DFT results

Formula, Symmetry, Method, Mean atomic volume [Å³/atom]
orthorhombic Hf2N2SnTiZn2, Amm2, DFT-HSE06, 15.0
monoclinic InS2SbSe, P21/m, HSE06+D3, 27.1
cubic F6FeY, Fm-3m, DFT-r2SCAN, 17.3
orthorhombic Br3Li2Rb, Immm, DFT-HSE06, 27.9